Simulation summary

When tetragonal TaPd3 (I4/mmm) (at the lattice parameters of Pd3Cu) is calculated with MACE-MPA-0 (machine-learned potential), the elastic constant C44 is 168.6 GPa, the polycrystalline Poisson's ratio ν (Hill average) is 0.332, the polycrystalline longitudinal sound velocity is 5.782 km/s, the polycrystalline transverse sound velocity is 2.898 km/s and the Debye temperature from elastic constants is 395.0 K.